With HSE06, we obtain for an N vacancy near the interface of Si3N4 on the polar faces of Al0.25Ga0.75N (2.3 Å into the amorphous Si3N4 from interface 2, the N face, (000-1), of Al0.25Ga0.75N against Si3N4, at a site bonded to 3 Si) (remark: one site in one model; one charge is only metastable; the glass itself may hold the carrier; the defect moves or rebonds away from this site; not converged with the cell's size; this method missed its lab check) a -2/-3 trap level above the Al0.25Ga0.75N valence band edge of 4.06 eV, a CTL (-2/-3) depth below the Al0.25Ga0.75N CBM of -0.34 eV, an ε(-2/-3) − E_VBM, a-Si3N4 of 3.48 eV and an E_C − E_t (-2/-3, a-Si3N4) of 0.97 eV.